Calculated properties

- a single Co adatom on Co(10-10): transition-state theory on RPBE (remark: the same calculation in r2SCAN+rVV10 missed its lab check on barriers; only a scale, as the barrier is under 3 kT) jump rate per path along the easiest diffusion direction at 400 °C 2.8e+11 s⁻¹
- individual Ru ad-atom on Ru(0001) whose topmost layer has one in four atoms replaced by Ag: transition-state theory on PBEsol (remark: not checked against measurements; the added element's arrangement is assumed) jump rate per path along the easiest diffusion direction at 25 °C 1.7e-21 s⁻¹, jump rate per path along the easiest diffusion direction at 100 °C 9.2e-15 s⁻¹, jump rate per path along the easiest diffusion direction at 250 °C 4.3e-07 s⁻¹, jump rate per path along the easiest diffusion direction at 400 °C 0.0077 s⁻¹
- single molybdenum adatom on copper (111) subjected to 3% in-plane biaxial compression: transition-state theory on PBEsol with r2SCAN+rVV10's prefactor (remark: not checked against measurements; only a scale, as the barrier is under 3 kT) jump rate per path along the easiest diffusion direction at 25 °C 5.3e+11 s⁻¹, jump rate per path along the easiest diffusion direction at 100 °C 6e+11 s⁻¹, jump rate per path along the easiest diffusion direction at 250 °C 6.9e+11 s⁻¹, jump rate per path along the easiest diffusion direction at 400 °C 7.5e+11 s⁻¹
- single copper adatom on Mo(110) whose surface layer is a quarter Mn: transition-state theory on PBEsol (remark: not checked against measurements; the added element's arrangement is assumed) jump rate per path along the easiest diffusion direction at 25 °C 250000 s⁻¹, jump rate per path along the easiest diffusion direction at 100 °C 6.2e+06 s⁻¹, jump rate per path along the easiest diffusion direction at 250 °C 2.4e+08 s⁻¹, jump rate per path along the easiest diffusion direction at 400 °C 1.8e+09 s⁻¹
- H adatom on Rh(111): transition-state theory on r2SCAN+rVV10 with PBEsol's prefactor (remark: this method missed its lab check on barriers; the slab's magnetism may be an artefact; only a scale, as the barrier is under 3 kT) jump rate per path along the easiest diffusion direction at 250 °C 1.2e+12 s⁻¹, jump rate per path along the easiest diffusion direction at 400 °C 2.1e+12 s⁻¹
- single Pt adatom on Pt(110)-(1×2), with missing rows: transition-state theory on PBEsol with r2SCAN+rVV10's prefactor (remark: the same calculation in r2SCAN+rVV10 missed its lab check on barriers) jump rate per path along the easiest diffusion direction at 25 °C 4.4e-08 s⁻¹, jump rate per path along the easiest diffusion direction at 100 °C 0.00042 s⁻¹, jump rate per path along the easiest diffusion direction at 250 °C 15 s⁻¹, jump rate per path along the easiest diffusion direction at 400 °C 4800 s⁻¹
- lone titanium adatom on the graphene surface: transition-state theory on rev-vdW-DF2 with r2SCAN+rVV10's prefactor (remark: the same calculation in r2SCAN+rVV10 missed its lab check on barriers) jump rate per path along the easiest diffusion direction at 25 °C 88000 s⁻¹, jump rate per path along the easiest diffusion direction at 100 °C 3.9e+06 s⁻¹, jump rate per path along the easiest diffusion direction at 250 °C 2.9e+08 s⁻¹, jump rate per path along the easiest diffusion direction at 400 °C 3.2e+09 s⁻¹
- Rh adatom on Ir(110): transition-state theory on RPBE with PBEsol's prefactor (remark: the same calculation in r2SCAN+rVV10 missed its lab check on barriers) jump rate per path along the easiest diffusion direction at 25 °C 2.8 s⁻¹, jump rate per path along the easiest diffusion direction at 100 °C 610 s⁻¹, jump rate per path along the easiest diffusion direction at 250 °C 290000 s⁻¹, jump rate per path along the easiest diffusion direction at 400 °C 8.6e+06 s⁻¹
- single ruthenium adatom on Ta(110) whose surface layer is a quarter Al: transition-state theory on RPBE with r2SCAN+rVV10's prefactor (remark: not checked against measurements; the added element's arrangement is assumed) jump rate per path along the easiest diffusion direction at 25 °C 8.4e-06 s⁻¹, jump rate per path along the easiest diffusion direction at 100 °C 0.029 s⁻¹, jump rate per path along the easiest diffusion direction at 250 °C 310 s⁻¹, jump rate per path along the easiest diffusion direction at 400 °C 54000 s⁻¹
- Cu adatom on Hf(0001): transition-state theory on r2SCAN+rVV10 with PBEsol's prefactor (remark: this method missed its lab check on barriers; the slab's magnetism may be an artefact; only a scale, as the barrier is under 3 kT) jump rate per path along the easiest diffusion direction at 250 °C 1.7e+11 s⁻¹, jump rate per path along the easiest diffusion direction at 400 °C 2.9e+11 s⁻¹
- single ruthenium adatom on W(110) whose surface layer is a quarter Sn: transition-state theory on PBEsol with r2SCAN+rVV10's prefactor (remark: not checked against measurements; the added element's arrangement is assumed) jump rate per path along the easiest diffusion direction at 25 °C 6.2e-14 s⁻¹, jump rate per path along the easiest diffusion direction at 100 °C 7.7e-09 s⁻¹, jump rate per path along the easiest diffusion direction at 250 °C 0.0049 s⁻¹, jump rate per path along the easiest diffusion direction at 400 °C 8.1 s⁻¹
- As_1 on clean InAs(110): transition-state theory on rev-vdW-DF2 with r2SCAN+rVV10's prefactor (remark: the same calculation in r2SCAN+rVV10 missed its lab check on barriers; probably depends on the cell's size) jump rate per path along the easiest diffusion direction at 25 °C 74 s⁻¹, jump rate per path along the easiest diffusion direction at 100 °C 10000 s⁻¹, jump rate per path along the easiest diffusion direction at 250 °C 2.9e+06 s⁻¹, jump rate per path along the easiest diffusion direction at 400 °C 6.6e+07 s⁻¹
- single Mo adatom on 1L-MoS2: transition-state theory on rev-vdW-DF2 with r2SCAN+rVV10's prefactor (remark: the same calculation in r2SCAN+rVV10 missed its lab check on barriers; assumes that the spin changes freely along the path; functionals disagree on its spin) jump rate per path along the easiest diffusion direction at 25 °C 140 s⁻¹, jump rate per path along the easiest diffusion direction at 100 °C 17000 s⁻¹, jump rate per path along the easiest diffusion direction at 250 °C 4e+06 s⁻¹, jump rate per path along the easiest diffusion direction at 400 °C 8.3e+07 s⁻¹
- Au adatom on Ti(0001): transition-state theory on PBEsol (remark: the same calculation in r2SCAN+rVV10 missed its lab check on barriers; the program warned about an electronic state) jump rate per path along the easiest diffusion direction at 25 °C 2.3e+10 s⁻¹, jump rate per path along the easiest diffusion direction at 100 °C 5.5e+10 s⁻¹
- adsorbed Ag monomer on clean α-Al2O3(0001): transition-state theory on rev-vdW-DF2 (remark: the same calculation in r2SCAN+rVV10 missed its lab check on barriers; the prefactor is assumed, and may be tenfold off; only a scale, as the barrier is under 3 kT) jump rate per path along the easiest diffusion direction at 250 °C 1.2e+12 s⁻¹, jump rate per path along the easiest diffusion direction at 400 °C 2.5e+12 s⁻¹
- single Ni atom adsorbed on Ni(111): transition-state theory on RPBE (remark: the same calculation in r2SCAN+rVV10 missed its lab check on barriers; only a scale, as the barrier is under 3 kT) jump rate per path along the easiest diffusion direction at 100 °C 1.2e+11 s⁻¹, jump rate per path along the easiest diffusion direction at 250 °C 2.7e+11 s⁻¹, jump rate per path along the easiest diffusion direction at 400 °C 4.4e+11 s⁻¹